Simulation summary

m-hafnium oxide, complex of barium incorporated on the hafnium sublattice and silicon incorporated on the hafnium sublattice, charge -2, atom: O with 1 Si at 1.65 Å, 1 Hf at 2.17 Å and 1 Ba at 2.48 Å, 1.6 Å from the defect by r²SCAN => ground-state q_Bader(O) -1.51 e, change in O Bader charge relative to the perfect crystal -0.22 e